Within DFT-LDA, PdNi2Ti (P4/mmm) is found to have an electronic DOS in a window of about ±0.2 eV centered on the Fermi energy of 0.582 states/eV per atom and a Fermi velocity averaged over the Fermi surface of 1.778 10⁵ m/s.
aluminum orthoniobate (P2/c) was studied in HSE, where its calculated direct band gap equals 4.905 eV.